## Cu7Se2S2 [Cmmm]
r²SCAN results
ΔH_f: -0.14 eV/atom